First-principles data

trigonal Pb2LaS3 (P-3m1, no. 164) / DFT (PBEsol) (remark: without LO-TO splitting) / highest-frequency Γ mode without LO–TO splitting 217 1/cm
trigonal InGa3PSb3 (P3m1, no. 156), -1% axial strain in the [0001] direction / r2SCAN meta-GGA / lowest zone-center optical phonon frequency (negative if imaginary) 30.82 1/cm